{"compound": "LaRh₂O₆", "space_group": "P-31m", "system": "+2.4% biaxial strain in the (10-10) plane", "method": "r2SCAN meta-GGA", "V/N [A^3/atom]": 13.6}